Computed values

InBN2 (space group No. 160) by PET-OMAD-S (machine-learned potential) → lowest optical phonon at the zone centre (negative if imaginary) 192.8 cm⁻¹
Hf3TaSiGe (space group Ama2) by optB86b-vdW (remark: doubtful: it includes the strain energy of another functional's geometry) → energy relative to the C2 order -1.089 meV/atom
FeCo4Pt (space group P6/mmm), +1.5% shear strain between [0001] and [11-20] by DFT-PBEsol → density of states within about 0.2 eV of the Fermi level 0.800 states/eV per atom, spin polarisation near the Fermi level -65.87 %, largest spin moment on one atom 2.677 μB, energy relative to the unstrained cell 0.432 meV/atom, shear stress 0.807 GPa
TaNbSi3C5 (space group P3m1), +2% uniaxial strain along [1-100], other dimensions held by DFT-r2SCAN → computed band gap 0.00 eV
Mo5Al2 (space group No. 166), constrained to the Fe5Al2 lattice by PBEsol+DMFT → largest lasting moment of a d shell in the paramagnet 0.081 μB, largest instantaneous moment of a d shell 1.701 μB, mass enhancement of the quasiparticles 1.081
GdNiO2 (space group No. 123), under 12 GPa pressure by DFT-r2SCAN → volume 11.2 Å³ per atom
BaSnS3 (space group No. 221), under 12 GPa pressure by DFT (LDA) → density of states within about 0.2 eV of the Fermi level 0.313 states/eV per atom, shear modulus (Hill average) 50.30 GPa, Young's modulus (Hill average) 132.7 GPa, elastic constant C11 241.4 GPa, elastic constant C12 62.65 GPa, elastic constant C44 33.55 GPa
InB3N4 (space group No. 8) by revPBE0 → computed band gap 2.63 eV